Q: What does DFT (PBEsol) give for NiSi2 in #225?
A: The density of states within about 0.4 eV of the Fermi energy is 0.296 states/eV per atom, the arithmetic mean of the Voigt and Reuss shear moduli is 52.63 GPa, the E_Hill is 142.2 GPa, the C11 is 199.6 GPa, the C12 is 138.9 GPa and the C44 is 76.10 GPa.

Q: What does v2-sregTM give for Sc2GaS in P63/mmc?
A: The density of states within about 0.4 eV of the Fermi energy is 0.524 states/eV per atom.

Task: estimate the DFT (r2SCAN) result for LiIr2Si in Fm-3m.
Answer: density of states within about 0.4 eV of the Fermi energy 0.266 states/eV per atom, arithmetic mean of the Voigt and Reuss shear moduli 141.0 GPa, E_Hill 356.9 GPa, C11 480.3 GPa, C12 140.1 GPa and C44 124.4 GPa

Q: What does DFT (LDA) give for NiTaP in #62?
A: The density of states within about 0.4 eV of the Fermi energy is 0.353 states/eV per atom.

Task: estimate the LDA (VWN) result for YMg2Ge2 in #139.
Answer: density of states within about 0.4 eV of the Fermi energy 0.414 states/eV per atom

Task: estimate the hybrid DFT (HSE06) result for CaCoAuGe2 in I-4m2.
Answer: density of states within about 0.4 eV of the Fermi energy 0.277 states/eV per atom, spin polarisation near the Fermi level -4.28 % and maximum local spin moment 2.000 μB

Task: estimate the TPSS result for delta1-MoN.
Answer: density of states within about 0.4 eV of the Fermi energy 0.580 states/eV per atom

Q: What does DFT (PBEsol) give for V2Zr2GeSi in #99?
A: The density of states within about 0.4 eV of the Fermi energy is 0.517 states/eV per atom.

Task: estimate the rVV10 result for HfTaTeSSe2 in Pm (2 + 2 superlattice).
Answer: density of states within about 0.4 eV of the Fermi energy 0.474 states/eV per atom

Task: estimate the MGGAC result for Al3Co4Si in #123.
Answer: density of states within about 0.4 eV of the Fermi energy 0.299 states/eV per atom, spin polarisation near the Fermi level 51.80 % and maximum local spin moment 0.785 μB

Q: What does BEEF-vdW give for CoMn3 in #187?
A: The density of states within about 0.4 eV of the Fermi energy is 1.360 states/eV per atom.

Q: What does DFT (LDA) give for AlNiCoSi2 in #10 (1/1 SL)?
A: The density of states within about 0.4 eV of the Fermi energy is 0.248 states/eV per atom.

Task: estimate the TASK result for BiHgSr in #186.
Answer: density of states within about 0.4 eV of the Fermi energy 0.419 states/eV per atom

Task: estimate the DFT (r2SCAN) result for Sr2CdNBi in P4/mmm.
Answer: density of states within about 0.4 eV of the Fermi energy 0.164 states/eV per atom

Q: What does DFT (r2SCAN) give for CdCoRhTa in #119?
A: The density of states within about 0.4 eV of the Fermi energy is 0.433 states/eV per atom.

Task: estimate the hybrid DFT (HSE06) result for AgFeCo8 in #13 (2/2 SL).
Answer: density of states within about 0.4 eV of the Fermi energy 0.270 states/eV per atom, spin polarisation near the Fermi level -18.18 % and maximum local spin moment 3.129 μB

Q: What does DFT (r2SCAN) give for SrHg4As2 in #166?
A: The density of states within about 0.4 eV of the Fermi energy is 0.317 states/eV per atom.

Q: What does DFT (r2SCAN) give for AgCuCo2W2Ti2 in #6 (1/1 SL)?
A: The density of states within about 0.4 eV of the Fermi energy is 0.731 states/eV per atom, the arithmetic mean of the Voigt and Reuss shear moduli is 60.54 GPa, the E_Hill is 164.2 GPa, the highest Γ-point phonon frequency of the simulation cell is 319.9 cm^-1, the Poisson's ratio (Voigt–Reuss–Hill average) is 0.356 and the polycrystalline longitudinal sound velocity is 4.942 km s⁻¹.

Q: What does DFT (PBEsol) give for V2B3 in #63?
A: The density of states within about 0.4 eV of the Fermi energy is 0.388 states/eV per atom.

Q: What does N12-SX give for NiPdSi in P4/nmm?
A: The density of states within about 0.4 eV of the Fermi energy is 0.110 states/eV per atom.

Task: estimate the vdW-DF-cx result for In2Sc6CN in #123 (1/1 SL).
Answer: density of states within about 0.4 eV of the Fermi energy 0.379 states/eV per atom

Task: estimate the SCAN+rVV10 result for Pt3Al3Nb2 in #47 (1/1 SL).
Answer: density of states within about 0.4 eV of the Fermi energy 0.685 states/eV per atom

Q: What does HISS give for NiPtGe4 in P21212 (2 + 2 superlattice)?
A: The density of states within about 0.4 eV of the Fermi energy is 0.262 states/eV per atom.

Task: estimate the DFT (r2SCAN) result for HfScN2 in #123.
Answer: density of states within about 0.4 eV of the Fermi energy 0.209 states/eV per atom